Calculated properties

The etch step (*NH)2(*O)SiF + HF(g) + NH3(g) → (*NH)2SiF2 + *OH + NH3(g) (HF breaking the Si-O back bond, with NH3 as the proton's relay; NH in place of two of the site's O neighbours) on α-cristobalite SiO2(101) surface with 4.9 single silanols/nm² (1.63 nm² slab model) was studied in rev-vdW-DF2//r²SCAN+rVV10 (remark: not checked against measurements; a proton is already shared or passed in the adsorbed state), where its energy of co-adsorption of both molecules prior to reaction (exothermic negative) equals -1.71 eV.
The etch step (*N)3SiF + HF(g) + HF(g) → (*N)2SiF2 + *NH + HF(g) (HF breaking the Si-N back bond, with a second HF as the proton's relay) on F/NH-terminated a-Si3N4 (4.3 F/nm², 4.3 NH/nm²) (Si site with initial bond lengths Si-F 1.58 Å and Si-N 1.73, 1.77, 1.80 Å, breaking the 1.80 Å bond, 1.16 nm² cell) was studied in HSE06-D3(BJ)//r²SCAN+rVV10 (remark: not checked against measurements; one patch of a glass that a learned potential made; one site of one small amorphous model; the surface is metastable, as it has a lower form), where its energy of co-adsorption of both molecules prior to reaction (exothermic negative) equals -1.07 eV.
The etch step (*Si)GeF3 + HF(g) + H2O(g) → *SiH + GeF4(g) + H2O(g) (HF breaking the last Ge-Si back bond, with H2O as the proton's relay; once the site has reacted with 2 HF) on hydrogen-passivated Si0.5Ge0.5(100)-2×1 surface with a single H bonded to every dimer atom (initial d(Ge-F) = 1.73, 1.75, 1.75 Å and d(Ge-Si) = 2.39 Å at the reacting Ge, 2.39 Å bond broken, cell area 1.22 nm²) was studied in HSE06-D3(BJ)//r²SCAN+rVV10 with a ωB97M-V cluster correction (remark: not checked against measurements; one random arrangement of the alloy), where its energy of co-adsorption of both molecules prior to reaction (exothermic negative) equals -0.88 eV.